Crystal	System	Functional	Length of the N-C bond before it breaks [Å]
(2×2) N-adatom reconstruction of GaN(0001) (otherwise H-covered)	reaction C2H5* → C2H5(g) (desorption of a radical) at a surface N adatom, neighbouring Ga capped by H, 1.05 nm² simulation cell	r²SCAN+rVV10	1.48